Q: What does r2SCAN+rVV10 give for BaEr2Te4 (Pnma)?
A: The m_e*[010] is 0.22 m₀, the electron m* (∥ c) is 0.58 m₀ and the m_e* along a is 1.0 m₀.

Q: What does DFT-r2SCAN give for ditantalum silicide (I4/mcm)?
A: The imaginary part of the interband dielectric function at 0.5 eV is 61, the imaginary part of the interband dielectric function at 0.75 eV is 37, the imaginary part of the interband dielectric function at 1 eV is 27, the imaginary part of the interband dielectric function at 1.25 eV is 25, the imaginary part of the interband dielectric function at 1.5 eV is 22 and the imaginary part of the interband dielectric function at 2 eV is 22.

Task: estimate the DFT-r2SCAN result for Ag2Zn (P-3m1).
Answer: reflectance at a wavelength of 450 nm 72 %, reflectance at a wavelength of 550 nm 82 %, reflectance at a wavelength of 633 nm 88 % and reflectance at a wavelength of 650 nm 88 %

Q: What does DFT-HSE06 give for La2CoPdO6 (P21/c)?
A: The calculated VBM–CBM gap is 2.27 eV.

Task: estimate the r2SCAN+rVV10 result for La7RhBr12 (R-3).
Answer: magnetization M 0.06 μB per atom

Q: What does DFT-r2SCAN give for LaCu2As2O4Se2 (C2/m)?
A: The width of the hyperbolic frequency range is 0.55 eV and the avg. Im ε_inter for λ from 800 to 2500 nm is 0.56.

Task: estimate the DFT-r2SCAN result for LaCuGaAl (R3m).
Answer: perceptual lightness L* 74, CIELAB a* 0.00, colour coordinate b* 3 and C* (CIELAB color) 3

Q: What does DFT-r2SCAN give for bismuth dioxide (Pnna)?
A: The stiffness coefficient c11 is 166 GPa, the stiffness coefficient c12 is 27.6 GPa, the stiffness coefficient c13 is 75.6 GPa, the stiffness coefficient c22 is 153 GPa, the stiffness coefficient c23 is 65.3 GPa and the stiffness coefficient c33 is 138 GPa.

Task: estimate the DFT-HSE06 result for LiPmSe2 (R-3m) (remark: 4f levels left out).
Answer: calculated VBM–CBM gap 2.15 eV

Q: What does DFT-r2SCAN give for ScMg2Ag (F-43m)?
A: The ΔH_f is -0.14 eV atom⁻¹.

Q: What does r2SCAN+rVV10 give for RbLuHgTe3 (Cmcm)?
A: The first-neighbor distance r(Hg–Te) is 2.77 angstrom, the first-neighbor distance r(Lu–Te) is 3.06 angstrom and the first-neighbor distance r(Rb–Te) is 3.68 angstrom.

Task: estimate the DFT-r2SCAN result for BaB2S4 (Cc).
Answer: electron mass 8° off the a-axis 0.77 m₀, conduction-band effective mass at 8° from the normal to the (001) plane 1.4 m₀ and m_e*[010] 4.2 m₀

Q: What does DFT-r2SCAN give for La3RhIn2Al3 (P-62m)?
A: The calculated VBM–CBM gap is 0.00 eV.

Task: estimate the DFT-r2SCAN result for CaSc2In3 (P4/mmm).
Answer: Ca-3d N(E_F) per eV per Ca atom 0.42, Sc-3d N(E_F) per eV per Sc atom 1.27, In-5s N(E_F) per eV per In atom 0.042 and In-5p N(E_F) per eV per In atom 0.25

Task: estimate the r2SCAN shifted to the HSE06 gap result for PdSc3O6 (R-3).
Answer: calculated absorption threshold measured from the band-gap energy 0.01 eV, E_onset (direct absorption, α = 10/μm) 2.55 eV, direct optical absorption coefficient α at λ = 589 nm 0.00 per μm and ideal solar cell efficiency for a 0.5 μm thick absorber with direct absorption only 8.8 %

Task: estimate the r2SCAN+U result for Ag3CuPd3O8 (C2/m).
Answer: per-atom electron population of the occupied Ag(4d) states 9.7, Ag 4d-band center vs. E_F (occupied states) -3.95 eV, per-atom electron population of the occupied Cu(3d) states 9.2, Cu 3d-band center vs. E_F (occupied states) -4.17 eV, per-atom electron population of the occupied Pd(4d) states 8.0 and Pd 4d-band center vs. E_F (occupied states) -4.54 eV

Q: What does r2SCAN + SOC give for AcGaSe3 (C2/m)?
A: The energy separation of the spin-split valence bands is 0.00 meV, the linear-in-k valence-band spin-splitting parameter is 0.00 eV Å, the CB spin splitting is 0.00 meV and the spin-splitting parameter α of the conduction band is 0.00 eV Å.

Q: What does DFT-r2SCAN give for InGaWO6 (P-31c)?
A: The bulk elastic modulus is 182 GPa.

Task: estimate the DFT-r2SCAN result for Nb4VMo (P-3m1).
Answer: d ln M/d ln V 7.14 and modulus of hydrostatic compression 171 GPa

Q: What does DFT-r2SCAN give for Na2PaS3 (C2/m)?
A: The effective electron mass at 6° to the [101] direction is 4.7 m₀, the effective electron mass at 6° to the [10−1] direction is 13 m₀ and the m_e*[010] is 19 m₀.

Task: estimate the DFT-r2SCAN result for YAuOSe (P4/nmm).
Answer: electron effective mass 0.25 m₀

Q: What does DFT-HSE06 give for CaLaCuSe2S (Cmcm)?
A: The calculated VBM–CBM gap is 1.87 eV.

Q: What does DFT-r2SCAN give for the 99Ru Mössbauer effect in La3CoRu (P21/m)?
A: The isomeric shift of ruthenium referred to Ru metal is 0.10 mm/s, the quadrupolar coupling constant at the Ru nucleus is 1.04 mm/s, the ruthenium electric field gradient (V_zz) is 13.4 ×10²¹ V/m² and the EFG asymmetry parameter η at the Ru site is 0.81.

Task: estimate the r2SCAN+rVV10 result for Rb2SnCl2F2 (I4/mmm).
Answer: electron effective mass 0.65 m₀

Q: What does r2SCAN+rVV10 give for CsAmS2 (R-3m)?
A: The avg. Im ε_inter for λ from 800 to 2500 nm is 1.6.

Task: estimate the DFT-r2SCAN result for Ca2LaSbN (P4/mmm).
Answer: plasma frequency 3.39 eV, v_F,rms 4.97 ×10⁵ m/s, resistivity–mean free path product (ρλ) 22.2 ×10⁻¹⁶ Ω m², lowest Drude plasma frequency 3.12 eV, ħω_p (max) 3.52 eV and ρλ product along the best axis 20.7 ×10⁻¹⁶ Ω m²

Q: What does DFT-r2SCAN give for Ca6Pb2N (Fm-3m)?
A: The per-atom electron population of the occupied Pb(6s) states is 1.8, the Pb 6s-band center vs. E_F (occupied states) is -8.09 eV, the per-atom electron population of the occupied Pb(6p) states is 4.4, the Pb 6p-band center vs. E_F (occupied states) is -1.22 eV, the per-atom electron population of the occupied N(2p) states is 4.9 and the N 2p-band center vs. E_F (occupied states) is -2.82 eV.

Task: estimate the r2SCAN+rVV10 result for Cs2EuBr2Cl2 (I4/mmm).
Answer: effective mass of holes in the a–b plane 11 m₀

Q: What does DFT-r2SCAN give for Er4Rh7Sb6 (Im-3m)?
A: The Er-5d N(E_F) per eV per Er atom is 0.37, the Rh-4d N(E_F) per eV per Rh atom is 0.61, the Sb-5s N(E_F) per eV per Sb atom is 0.051 and the Sb-5p N(E_F) per eV per Sb atom is 0.25.

Q: What does DFT-HSE06 give for Cs4KTl3Br8 (R-3m)?
A: The calculated VBM–CBM gap is 4.23 eV.

Q: What does r2SCAN+U give for CoPa2MoO8 (I-4)?
A: The effective mass of conduction electrons within the a–b plane is 9.0 m₀ and the electron m* (∥ c) is 7.3 m₀.

Task: estimate the DFT-r2SCAN result for Ti6TaCo5 (Immm).
Answer: average Bader volume per Ti atom 10.2 Å3, average Bader volume per Ta atom 20.2 Å3 and average Bader volume per Co atom 17.1 Å3